First-principles data

Compound  Symmetry  Case  Theory  Remark  Result
diamond-cubic germanium  Fd-3m, no. 227  Ar_i, in the lowest-energy configuration along its migration path  PBEsol  the same calculation in r2SCAN missed its lab check  relaxation volume ΔV_rel of the 0 charge state 28.6 Å^3
MoP (molybdenum phosphide)  P-6m2, no. 187  freestanding (11-20) thin film (t = 1.78 nm), [1-100] transport, 11 ML slab, 300 K  PBEsol on rescaled r2SCAN geometries  not checked against measurements; functionals differ widely on its moments  Sharvin conductance per width G_Sh/W at a Fermi-level offset of -0.2 eV 8.09 G₀/nm; Sharvin conductance per width G_Sh/W at a Fermi-level offset of -0.1 eV 8.56 G₀/nm; Sharvin conductance per width G_Sh/W at a Fermi-level offset of +0.1 eV 8.42 G₀/nm; Sharvin conductance per width G_Sh/W at a Fermi-level offset of +0.2 eV 7.16 G₀/nm